Computed values

Crystal & Space group & System & Theory & Remark & Result \\
\hline
c-BN & - & Be interstitial migration, path: the lowest for long-range travel, charge +2 & PBEsol & not checked against measurements & lowest eigenvalue of the saddle-point elastic dipole tensor relative to the orientation-averaged ground state (positive for lattice expansion) -4.5 eV; middle eigenvalue of ΔP = P$_{saddle}$ − ⟨P$_{ground}$ state⟩, with ⟨ ⟩ the average over orientations (positive for lattice expansion) 5.7 eV; largest principal value of the saddle-point elastic dipole tensor relative to the orientationally averaged ground-state dipole tensor (positive for lattice expansion) 5.7 eV \\
the reaction Ru(chd)(CO)3* → Ru(CO)3* + chd* on Ru(10-15) precovered with 5.9 NH per nm² & - & 1.69 nm² cell, chd: 1,3-cyclohexadiene & harmonic transition-state theory on r2SCAN+rVV10//rev-vdW-DF2 & the same calculation in rev-vdW-DF2 missed its lab check on clean surfaces' barriers; the layer rearranges into a higher form than its reference, and a lower one may exist; an adsorbed state may be short-lived; the search may have missed a lower arrangement of the layer; DFT didn't follow the whole path; may be too fast, as any rise to the separated fragments isn't counted & decadic logarithm of the forward rate coefficient in s⁻¹ at 200 °C -1.2; decadic logarithm of the forward rate coefficient in s⁻¹ at 300 °C 1.3; decadic logarithm of the forward rate coefficient in s⁻¹ at 400 °C 3.0 \\
N1 V2 & P$\bar{3}$1m & vanadium-site Rh, chemical-potential range limited by precipitation of the pure elements or by vacancies forming spontaneously, without other compounds as competing phases & PBEsol on r2SCAN geometries & not checked against measurements & defect formation energy of dissolved Rh, V-rich chemical potentials, bulk Rh reference 2.32 eV; defect formation energy of dissolved Rh, N-rich chemical potentials, bulk Rh reference 0.63 eV \\
diffusion of subsurface F toward the Cu(111) surface & - & F_sub → F_ads between lowest-energy sites, starting depth ≤ 2.15 Å, weakest-bound of 3 adatoms per cell (5.9 nm⁻²), the rest coadsorbed & BEEF-vdW + harmonic transition-state theory on rescaled rev-vdW-DF2 geometries and vibrations & not checked against measurements; a host atom moved far off its site; metastable, as a structure with another adatom moved lies lower; a lower route may have been missed; rough, as the saddle is mainly a motion of other atoms; the saddle leads to a state with another adatom moved & log10 of the rate coefficient in 1/s at 200 °C 12.0; log10 of the rate coefficient in 1/s at 300 °C 12.1; log10 of the rate coefficient in 1/s at 400 °C 12.2 \\
reaction AlH3(N(CH3)3)* → AlH3* + N(CH3)3* on Al-terminated RuAl(100) precovered with 5.6 Cl per nm² & - & surface cell area 1.07 nm² & harmonic transition-state theory on optB88-vdW//rev-vdW-DF2 & the same calculation in rev-vdW-DF2 missed its lab check on clean surfaces' barriers; the search may have missed a lower arrangement of the layer; no saddle, and the path may rise further; may be too fast, as any rise to the separated fragments isn't counted & decadic logarithm of the forward rate coefficient in s⁻¹ at 200 °C 0.0; decadic logarithm of the forward rate coefficient in s⁻¹ at 300 °C 2.5; decadic logarithm of the forward rate coefficient in s⁻¹ at 400 °C 4.3; log10 γ (reaction probability per gas-phase collision with the surface, no blocking by the layer, 300 °C) 0.0 \\
bare non-crystalline HfO$_{2}$ & - & surface Hf atom (bonded to 5 O, and to Br of the adsorbate; 1.7 Å below the adsorbate-free surface's top heavy atom) beside reacted HBr (split into Br (on Hf) and H (on O)), adsorbed at an areal density of 0.84/nm² & HSE06 ΔSCF on r2SCAN+rVV10 geometries & its lab check passed, but had no case like this; one small patch, and a learned potential made the glass; other products may be lower; less sure for a transition metal in a compound & ΔBE(Hf 4f7/2) vs. the substrate peak 0.27 eV \\
uncovered (0001) face of cobalt & - & C atom (bonded to H and 2 C, and to 2 Co of the surface; one of 2 alike) of intact adsorbed RuCp2, adsorbed at an areal density of 1.19/nm² & r2SCAN+rVV10 & partly dissociated, with a bond stretched by over 18%; at best metastable, as a reacted form is lower & C-H bond distance 1.09 Å; smallest bonded C–C distance 1.46 Å; upper end of the C–C bond-length range 1.53 Å; min. C-Co bond length (to surface) 2.06 Å; longest C–Co(surf) bond length 2.33 Å; height z (z = 0 at the top heavy atom of the adsorbate-free surface) 1.9 Å \\
reaction Mo(CH2CHCH2)Cp(CO)* → MoCp(CO)* + CH2CHCH2* on Mo(321) & - & - & harmonic transition-state theory on rev-vdW-DF2 & this method missed its lab check on barriers; an adsorbate's ring lies on the surface, and has nearly left its metal & decadic logarithm of the forward rate coefficient in s⁻¹ at 200 °C 8.4; decadic logarithm of the forward rate coefficient in s⁻¹ at 300 °C 9.3; decadic logarithm of the forward rate coefficient in s⁻¹ at 400 °C 9.9 \\
rutile TiO2 with 4 interstitial H and 1 Ti vacancy in 16 formula units & - & lowest in energy of the configurations sampled, zero-stress P1 structure, undistorted rutile axes a ≤ b, monodomain at 0 K with strain held fixed & r2SCAN+rVV10 with PBEsol's Born charges and ε∞ & this method missed its lab check; the rutile cell can't hold a distortion that may lower it; functionals disagree over twofold along one direction; the cell is polar, so this may be a frozen ferroelectric's response; undoped rutile TiO2 comes out much too soft & minimum eigenvalue of the total (electronic + ionic) dielectric tensor 139; intermediate principal static relative permittivity 211; static dielectric constant ε$_{s}$ (largest principal component) 277 \\
amorphous InGaZnO_x (In/Ga/Zn molar ratio 10/1/1) & - & Zn atom (bonded to 4 O at 1.89 to 1.96 Å), quenched structure 6, no defects & HSE06 on r2SCAN geometries & such values missed their lab check; a learned potential made the glass; the sign means little, as η is near 1 & C_Q (e²qQ/h) of ⁶⁷Zn 20.5 MHz \\
the aqueous equilibrium [TaO(OH)4(H2O)]⁻ + C3H6O3 ⇌ [Ta(C3H4O3)(OH)4]⁻ + 2 H2O & - & ligand, in any protonation state: L-lactate & PBE0-D3(BJ)/SMD//B3LYP-D4 with no outer waters & not checked against measurements, and ωB97M-V/SMD's mean absolute error on binding constants is 9.3 log units & log_10 K (25 °C) 12.3 \\
the aqueous cleavage of the Si-Si bond of SiH2(SiH3)-SiH3 (a cluster model of silicon) by OH⁻ & - & no further explicit waters, etchant at 1 mol/L, associative path & ωB97M-V/C-PCM//B3LYP-D4 & this method missed its lab check; with so few waters the separated reactants lie too high, so the etchant seems too reactive & Gibbs energy change ΔG for forming the prereaction complex from the separated reactants at 25 °C 18.3 kJ/mol; ΔG‡(TS1) vs. separated reactants (Si–O formation, 25 °C) 22.6 kJ/mol; Gibbs free energy of the first intermediate (adduct) relative to the separated reactants at 25 °C -52.4 kJ/mol; relative free energy of the bond-cleaved second intermediate bearing a new group on its center (25 °C, sum of isolated reactants set to zero) -59.3 kJ/mol; ΔG(separated reactants → H-transfer TS3) at 25 °C -43.9 kJ/mol; Gibbs free energy of the product complex relative to the separated reactants at 25 °C -110.4 kJ/mol \\
wurtzite BeO & P63mc & vacancy of Be, net spin 1 μB at charge -1 and 0 μB at charge -2 & DD-r2SCAN & such values missed their lab check & full width at half maximum of the emission band at 0 K for electron capture at charge -1 0.98 eV; emission bandwidth at 0 K for hole capture by a center of charge -2 0.86 eV \\
Al3 Nb1 & I4/mmm & one N atom captured by the Al monovacancy, energetically preferred Al site, 3 Al and 2 Nb around N, vacancy creation energy counted, N supplied by N$_{2}$ gas, removed Al transferred to its elemental reservoir & r2SCAN & not checked against measurements & E$_{sol}$ (no ZPE) 1.78 eV; E$_{sol}$ (with ZPE) 1.80 eV \\
amorphous In-Ga mixed oxide with a molar In-to-Ga ratio of 1:2 & - & O atom (bonded to 3 Ga; to 1 In and 2 Ga without the defect; 3.43 Å from the defect) at an O vacancy (charge +2; the missing O was bonded to 3 Ga; nearest metals Ga at 2.0 Å, Ga at 2.1 Å, Ga at 2.2 Å, In at 3.2 Å and Ga at 3.7 Å) & HSE06 on r2SCAN geometries & such values missed their lab check; a learned potential made the glass; includes a lasting rearrangement of the glass & oxygen-17 quadrupolar coupling C_Q 4.85 MHz \\
H adsorbed on clean GaN(10$\bar{1}$0), coverage 18.3 nm⁻² & - & removal of one surface atom as NH3(g), 0.99 nm² surface cell & HSE06//r2SCAN+rVV10 & not checked against measurements; a rebuilt layer, which a real surface needn't reach; an upper bound & E$_{rem}$, lowest value among the sites found, any ligands sourced from the surface 2.26 eV \\